DFT results

1. Mo2 Se6 V1 (#8), 2D slab, 1 layer: rVV10 electron affinity 5.37 eV
2. kesterite copper zinc tin selenide (#82): PBE0 (remark: doubtful) calculated widest gap near the Fermi level 1.405 eV; vs lab value: band gap 1.0 eV (kesterite, approximate value)